First-principles data

1. La2Ni2SnSiAs2 in P4mm, +0.5% biaxial strain in the (001) plane: hybrid DFT (HSE06) DOS near EF (about ±0.2 eV) 0.453 states/eV per atom, total energy per atom referenced to zero strain 0.426 meV per atom, average of the two in-plane principal stresses (tension taken as positive) 0.786 GPa
2. CoNiV2Sb4 in #164: vdW-DF3-opt2 DOS near EF (about ±0.2 eV) 0.782 states/eV per atom
3. Ag8Pb in #139: vdW-DF2 (remark: doubtful) DOS near EF (about ±0.2 eV) 0.267 states/eV per atom
4. manganese aluminum in #221, +2.4% (001) biaxial strain, out-of-plane dimension fixed: DFT (PBEsol) DOS near EF (about ±0.2 eV) 1.062 states/eV per atom, average vF 2.542 10⁵ m/s, spin polarization ratio near the Fermi energy -78.11 %, maximum local spin moment 1.893 μ_B, total energy per atom referenced to zero strain 13.45 meV per atom, average of the two in-plane principal stresses (tension taken as positive) 7.005 GPa; vs observed: unstrained MnAl (τ, P4/mmm): ordered moment = 1.94 μB (for Mn)
5. NiCo6Al in #123: PBEsol+SOC DOS near EF (about ±0.2 eV) 1.428 states/eV per atom, maximum local spin moment 1.694 μ_B, maximum absolute local orbital moment 0.079 μ_B
6. 1T-silicon ditelluride, +1.5% [11-20] uniaxial strain: r2SCAN+D3(BJ) DOS near EF (about ±0.2 eV) 0.387 states/eV per atom, average vF 5.062 10⁵ m/s, total energy per atom referenced to zero strain 0.750 meV per atom, tension-positive uniaxial stress 0.620 GPa
7. CoPdAu2Sn4 in #12, -1.6% isotropic strain within the (100) plane: DFT (r2SCAN) DOS near EF (about ±0.2 eV) 0.494 states/eV per atom, total energy per atom referenced to zero strain 6.075 meV per atom, average of the two in-plane principal stresses (tension taken as positive) -2.916 GPa
8. La3ScPt4 in #123: HSE03 (remark: doubtful) DOS near EF (about ±0.2 eV) 0.605 states/eV per atom
9. MnFe3PtNi3 in #8, +1.2% shear deformation between [010] and [001]: DFT (PBEsol) (remark: not the ground state) DOS near EF (about ±0.2 eV) 1.267 states/eV per atom, spin polarization ratio near the Fermi energy 0.74 %, maximum local spin moment 2.519 μ_B, total energy per atom referenced to zero strain 0.506 meV per atom, shear component of the stress tensor 1.181 GPa
10. Mn3Al5 in #123: rMS-RPBEl DOS near EF (about ±0.2 eV) 0.397 states/eV per atom, spin polarization ratio near the Fermi energy -79.61 %, maximum local spin moment 1.544 μ_B
11. Ba4AsS3 in Pm-3m: DFT (PBEsol) DOS near EF (about ±0.2 eV) 0.515 states/eV per atom
12. Ta3Rh5 in Cmmm, -2.4% biaxial strain in the (010) plane: DFT (r2SCAN) DOS near EF (about ±0.2 eV) 0.691 states/eV per atom, average of the two in-plane principal stresses (tension taken as positive) -10.22 GPa